Task: estimate the rev-vdW-DF2 result for ordered MoS0.5Te1.5 [P3m1, No. 156].
Answer: a-axis length 3.439 Å and c lattice constant 13.62 Å

Q: What does DFT-PBEsol give for Ga2AlAs3 [P1, No. 1]?
A: The a-axis length is 4.027 Å, the unit-cell edge length b is 6.962 Å and the c lattice constant is 10.63 Å.

Task: estimate the DFT-r2SCAN result for Ta2NbP3 [C2].
Answer: a-axis length 3.320 Å, unit-cell edge length b 17.27 Å and c lattice constant 3.319 Å

Q: What does DFT-PBE give for AgSe [F-43m]?
A: The a-axis length is 5.965 Å, the D_calc is 5.846 g/cm3, the avg. NN distance rNN is 2.583 Å and the separation of the closest pair of atoms is 2.583 Å.

Q: What does PBE+D3(BJ) give for As replacing Se (As_Se) (next to 3 Nb) in NbMoSe4 [P-6m2, No. 187] (2.78% As)?
A: The a-axis length is 3.365 Å, the c lattice constant is 12.22 Å, the mean distance between the dopant and its 3 nearest neighbours is 2.577 Å and the lattice volume change on a per-atom basis is -0.420 %.

Q: What does DFT-PBE give for Al substituting for Zn (site 3 of 4) in MgZn4O5 [Cm] (1 in 12)?
A: The a-axis length is 10.83 Å, the unit-cell edge length b is 3.273 Å, the c lattice constant is 7.988 Å, the mean distance between the dopant and its 4 nearest neighbours is 1.811 Å and the lattice volume change on a per-atom basis is -0.191 %.

Task: estimate the DFT-PBEsol result for AgAuSn [I4mm].
Answer: a-axis length 3.673 Å, c lattice constant 8.565 Å, D_calc 12.17 g/cm3, avg. NN distance rNN 2.825 Å and separation of the closest pair of atoms 2.803 Å

Q: What does DFT-r2SCAN give for C11b Cr2Al [I4/mmm, No. 139]?
A: The a-axis length is 2.920 Å, the c lattice constant is 8.642 Å, the D_calc is 5.903 g/cm3, the avg. NN distance rNN is 2.436 Å and the separation of the closest pair of atoms is 2.347 Å.
As measured, it has a = 3.001, c = 8.637 Å (MoSi2 type) and a density of 5.633 g/cm³ (X-ray).